Computed values

## Si(100)-(2×1), with one F on each dimer atom, surface Si atom (bonded to 3 Si, and to F of the adsorbate; 2.8 Å below the adsorbate-free surface's top heavy atom) beside reacted ClF3 (split into Cl (on Si) and 3 × F (on Si)), coverage 0.85 per nm²
HSE06 ΔSCF on r2SCAN+rVV10 geometries results
remark: other products may be lower
Si 2p3/2 binding energy (referenced to the vacuum level of the adsorbate-free surface, calibrated to one measured line): 106.77 eV
Si 2p3/2 binding energy shift relative to the substrate peak: 1.05 eV

## pristine β-Si3N4(0001), surface Si atom (bonded to 3 N, and to C of the adsorbate; 0.2 Å below the adsorbate-free surface's top heavy atom; one of 2 alike) beside reacted AlMe2(OiPr) (split into Al (on N), 2 × CH3 (on Si) and C3H7O (on Si)), coverage 0.67 per nm²
PBEsol ΔSCF on r2SCAN+rVV10 geometries results
remark: its lab check passed, but had no case like this; the surface is metastable, as it has a lower form; other products may be lower
Si 2p3/2 binding energy (referenced to the vacuum level of the adsorbate-free surface, calibrated to one measured line): 106.86 eV
Si 2p3/2 binding energy shift relative to the substrate peak: 0.14 eV

## TMS-functionalized α-cristobalite SiO2(101) with 2.4 O-TMS and 2.4 OH per nm², surface Si atom (bonded to O and 2 C, and to Si of the adsorbate; 1.4 Å below the adsorbate-free surface's top heavy atom) beside reacted SiCl2 (turned into CH3Cl2Si (with CH3 from the slab, on Si)), coverage 0.61 per nm²
HSE06 ΔSCF on r2SCAN+rVV10 geometries results
remark: its lab check passed, but had no case like this; one of several forms of this termination; other products may be lower
Si 2p3/2 binding energy (referenced to the vacuum level of the adsorbate-free surface, calibrated to one measured line): 105.74 eV
Si 2p3/2 binding energy shift relative to the substrate peak: -2.13 eV